LaSbO4 (lanthanum orthoantimonate) (No. 14) by r2SCAN => volume 13.8 Å³ per atom
Ca3Pd2 (No. 148) by r2SCAN => E_form -0.62 eV atom⁻¹
NiPdSi2 (No. 11), (0 1 1) facet, slab: large by r2SCAN => ΔE_H* (r2SCAN) -0.74 eV, ΔE_S* (r2SCAN) -1.044 eV, r2SCAN-calculated ΔΔE_ads(H − S) 0.30 eV
Ti4Al (No. 74), (1 0 3) facet by PBEsol => vacuum work function 3.85 eV
Ca6Al7O16 (I-43d) by r2SCAN => density 2.64 g/cm3, energy above the convex hull of competing phases 0 meV atom⁻¹, cohesive energy per atom 6.14 eV atom⁻¹, D(E_F) 0.07 per eV per atom
Ag3SbS3 (silver thioantimonite) (No. 14) by r2SCAN+rVV10 => magnetic moment per atom 0.00 μ_B/atom
Ca3Al2O6 (tricalcium aluminate) (No. 4) by r2SCAN => E_form -3.21 eV atom⁻¹; vs observed: Ca3Al2O6 (Pa-3): formation enthalpy -3587.8 kJ/mol (298.15 K)
ReSb7Te16F48 (No. 1) by r2SCAN+rVV10 (remark: the magnetic order is undecided) => maximum local magnetic moment 0.89 μB, magnetization 0.02 T, ferromagnetic stabilization energy relative to the lowest competing magnetic order 0.0 meV per magnetic atom
Tm3Pd4Ge4 (No. 71), (1 2 1) facet by r2SCAN => r²SCAN adsorption energy E_ads of molecularly adsorbed H2O -1.11 eV
NbNiB3 (No. 63) by PBEsol => magnetic moment per atom 0.00 μ_B/atom
Ca3SnN (No. 221) by r2SCAN => density 3.60 g/cm3, energy above the convex hull of competing phases -2 meV atom⁻¹, cohesive energy per atom 3.81 eV atom⁻¹, D(E_F) 0.60 per eV per atom
YCuSb2 (No. 129), (1 0 3) facet by r2SCAN => vacuum work function 4.28 eV
Fe2Ni3 (No. 123) by r2SCAN => maximum local magnetic moment 3.16 μB, magnetization 1.67 T, abs((N_↑ − N_↓)/(N_↑ + N_↓)) at E_F 47 %, ferromagnetic stabilization energy relative to the lowest competing magnetic order 24 meV per magnetic atom; vs observed: Fe0.4Ni0.6 (alloy, Fm-3m): saturation moment per atom 1.45 μB
KNdCdTe3 (No. 63), (1 0 0) facet, against: water by band alignment (HSE06, as a correction to r2SCAN+rVV10) (remark: a learned potential puts a cut that couldn't be used 0.06 J/m² lower) => height of the HSE06 conduction band edge above the water reduction level at pH 7 1.02 eV, band-edge overpotential for oxygen evolution χ(O₂) at pH 7 (HSE06) -0.36 eV, limiting margin by which the HSE06 band edges straddle the water redox potentials at pH 7 -0.36 eV
Ni5SnO4(BO3)2 (Pnma), (110) surface by r2SCAN+U => surface energy γ 1.20 J/m2
BeZnSi2As4 (No. 82), Ni-on-Si substitution by the study of a defect (r2SCAN, along one configuration coordinate) => full width at half height of the defect luminescence band at 300 K 0.23 eV, Huang–Rhys parameter S of the defect center 5.5
Sc2Tc (I4/mmm) by PBEsol => E_form -0.18 eV atom⁻¹
LaCu2Ga2 (No. 129) by r2SCAN+rVV10 => magnetic moment per atom 0.00 μ_B/atom
scheelite hafnium germanate by an optimally tuned hybrid with spin-orbit coupling => calculated bandgap 6.99 eV
CuGa5Se8 (C2), (20-1) surface by r2SCAN+rVV10 => surface energy γ 0.55 J/m2
Ba15Zr4Ti12SnO48 (No. 160) by HSE06 => E_form -3.21 eV atom⁻¹
Ca35TaN12Te18 (P1) by r2SCAN+rVV10 => density 4.15 g/cm3, energy above the convex hull of competing phases 64 meV atom⁻¹, cohesive energy per atom 4.38 eV atom⁻¹, D(E_F) 0.00 per eV per atom
Sr3SbP (P21/c), S on P's site by a hydrogen-like model (on r2SCAN+rVV10's band mass) (remark: a hydrogen-like estimate) => deepest defect level from the nearest band edge (HSE06) 0.01 eV, HSE06 sulfur donor ionization energy 0.01 eV
Ba5SrIr4O18 (C2) by HSE06 => calculated bandgap 2.32 eV